Calculated properties

When LaHfNO2 (space group Pmma) is calculated with GGA-PBEsol, the hole mass (harmonic mean over directions) is 0.580 m_e.
When orthorhombic C5H5BrClN (space group Pca2_1) is calculated with PET-OMat-S+D3(BJ) (machine-learned potential), the lowest optical phonon at the zone centre (negative if imaginary) is 16.48 cm⁻¹.
When monoclinic Ag2MgS2SeSiTe (space group Cc) is calculated with TM (remark: doubtful: it includes the strain energy of another functional's geometry), the energy of formation is -0.31 eV/atom.
We ran r²SCAN on Y8Se3 (space group R-3m) and found that its volume is 29.3 Å³/atom.